Calculations on Pt₅PdCo₆ (Immm, orthorhombic) with PET-OMat-S (machine-learned potential) yield a ΘD (elastic) of 353.4 K.
Calculations on a neutral Ca vacancy in ordered Sr₀.₅Ca₀.₅Ga₂ (F4̄3m, cubic) (48-atom cell, from the pure elements) with HSE06 (remark: doubtful: it includes the strain energy of another functional's geometry) yield a defect formation energy of 1.40 eV.
With r²SCAN, we obtain for a Sn atom occupying a Sb lattice site (site 4 of 6) in a sheet of Sb₂SSeTe (1 in 18) (remark: doubtful: the cells may differ in a second way, such as a distortion that only some of them made, so their differences needn't come from the stated change) an a of 4.123 angstrom, a lattice constant b of 21.39 angstrom, a vertical distance between the top and bottom atoms of 7.371 angstrom, an average of the 6 shortest interatomic distances from the doping site of 2.983 angstrom and a relative variation of the area per atom of 2.149 %.
With HSE06+D3(BJ), we obtain for a Te atom occupying a S lattice site (site 2 of 5) in Hf₄ZrS₅Se₅ (P3m1, trigonal) (1 in 15) (remark: doubtful: it includes the strain energy of another functional's geometry) a substitution energy of 1.44 eV.
With PBEsol, we obtain for TaNbMo12 (R-3) a mean atomic volume of 15.6 Å^3/atom.
With r²SCAN, we obtain for a N atom occupying an O lattice site in Cu₆InO₈ (I4/mmm, tetragonal) (1 in 16) a N(E) within ~0.4 eV of EF of 0.430 states/eV per atom.
With LDA, we obtain for MgLa2Ga2 (P4/mbm) a N(E) within ~0.4 eV of EF of 1.046 states/eV per atom.
With PBEsol, we obtain for MgNi₂Al (P4/mmm, tetragonal) a frequency of the lowest Γ-point optical mode (negative values denote imaginary frequencies) of 171.8 1/cm.
Calculations on the Ca₅ZnIn₄ (110) surface (P4/mmm, tetragonal) (10.7 Å film) with LDA (remark: doubtful: the cells may differ in a second way, such as a distortion that only some of them made, so their differences needn't come from the stated change) yield an E_vac − EF of 2.67 eV.
With r2SCAN+SOC, we obtain for ZrTaC2 (R-3m) a N(E) within ~0.4 eV of EF of 0.247 states/eV per atom.
Calculations on Co₂AgCu (I4/mmm, tetragonal) with EAM (force field) (remark: doubtful: it relaxed to a cell whose proportions differ from the given one's by over 8%) yield a G_VRH of 38.97 GPa, an E_VRH of 107.0 GPa, an elastic constant C11 of 160.2 GPa, an elastic constant C12 of 133.3 GPa, an elastic constant C13 of 124.4 GPa and an elastic constant C33 of 177.1 GPa.
With HISS, we obtain for the (100) surface of ZrAu2 (I4/mmm) (8.9 Å film) a N(E) within ~0.2 eV of EF of 0.396 states/eV per atom.
Calculations on a Mo atom occupying a Nb lattice site (site 3 of 3) in HfNb₃CN₂ (C2, monoclinic) (1 in 15) with HSE06 yield a substitution energy of 1.13 eV.
Calculations on TaCo₂B₄ (Immm, orthorhombic) with PBEsol+DMFT yield a calculated energy band gap of 0.00 eV.
With PBEsol, we obtain for Co₂Pd₂Ni₅ (C2/m, monoclinic) a mean atomic volume of 11.4 Å^3/atom.
Calculations on CaAl4O7 (C2/c) with r²SCAN yield a calculated largest energy gap near the Fermi level of 4.771 eV and a calculated HOMO-LUMO energy gap ΔEHL of 4.771 eV.
Calculations on SnSi3Se8 (C2) with LDA yield a me* of 0.36 m₀.
With r2SCAN+SOC, we obtain for a neutral Mo interstitial in ordered W₀.₅Mo₁.₅C (P2, monoclinic) (24-atom cell) a N(E) within ~0.4 eV of EF of 0.499 states/eV per atom.
With MACE-MPA-0 (machine-learned potential), we obtain for an Au atom occupying a Mg lattice site in MgCdSSe (P4/mmm, tetragonal) (1 in 8) a substitution energy of 3.04 eV.
Calculations on the LaY₄P₅ (100) surface (Immm, orthorhombic) (8.0 Å film) with HSE06 yield an E_vac − E_CBM of 3.53 eV.
With HSE06, we obtain for the (110) surface of Ru2Rh2NiAl5 (P4mm) (4.2 Å film) an E_vac − EF of 4.79 eV.
With SevenNet-l3i5 (machine-learned potential), we obtain for TaFeCo₂As₂ (Pmc2₁, orthorhombic) a mean atomic volume of 13.3 Å^3/atom.
Calculations on Rb2SnBr2Cl4 (I4/mmm) with LDA yield a me* of 0.33 m₀.
Calculations on YRu2Ga2B (P4/mmm) with HISS yield a N(E) within ~0.4 eV of EF of 0.234 states/eV per atom.
With r2SCANh, we obtain for a N atom occupying an O lattice site (next to 2 Pt and 1 Ti) in TiPtO₄ (I4₁md, tetragonal) (1 in 24) a calculated largest energy gap near the Fermi level of 1.966 eV, a calculated HOMO-LUMO energy gap ΔEHL of 1.966 eV, a net spin magnetization integrated over the cell of 1 μ_B and a highest spin moment of any atom of 0.678 μ_B.
With PBEsol, we obtain for the (010) surface of La6P5S (C2/m) (12.6 Å film) a N(E) within ~0.2 eV of EF of 0.290 states/eV per atom.
With r2SCAN+SOC, we obtain for a neutral Ta vacancy in ZrTa₂ (Fd3̄m, cubic) (24-atom cell, Ta-rich) (remark: doubtful: it includes the strain energy of another functional's geometry) a defect formation energy of 1.71 eV.
Calculations on an Au atom occupying a Cu lattice site in CuAl₇ (P4/mmm, tetragonal) (1 in 4) with vdW-DF (remark: doubtful) yield a N(E) within ~0.4 eV of EF of 0.350 states/eV per atom.
With PET-OMAD-S (machine-learned potential), we obtain for TaTe₂ (R3m, rhombohedral) (remark: doubtful: it includes the strain energy of another functional's geometry) a formation energy of -0.35 eV per atom.
With HSE06, we obtain for the (11-20) surface of LaYSeS (R3m) (12.1 Å film) (remark: doubtful: it includes the strain energy of another functional's geometry) a specific surface energy of 0.96 J m-2.
Calculations on the Pt₂B (101̄1) surface (P6₃/mmc, hexagonal) (7.3 Å film) with HSE06 yield an E_vac − EF of 5.35 eV.
Calculations on a (100) slab of Sc₃SiN (about 9 Å thick (on the ordered crystal's own axes), with In for the outermost Sc) with PBEsol yield an E_vac − EF of 3.94 eV.